DFT results

AlHg2CuTe4 (I-4, tetragonal), element: Hg / r2SCAN+rVV10, harmonic / r2SCAN-calculated lowest optical vibrational frequency at Γ (minus sign for imaginary modes) 26 cm-1 / r2SCAN maximum zone-center phonon frequency without the nonanalytic correction 314 cm-1 / minimum r2SCAN phonon frequency at cell-doubling zone-boundary points (negative if imaginary) 22 cm-1 / r2SCAN imaginary soft-mode frequency (most negative value, 0 if none) 0 cm-1 / phonon cutoff frequency from r2SCAN 322 cm-1 / mean vibrational frequency from the r²SCAN functional 122 cm-1